Computed values

Within bond-order (force field), Cd2TeSe (space group Pmc21) is found to have an alloy formation enthalpy from the P63mc parent compounds CdTe and CdSe of 4.809 meV per atom.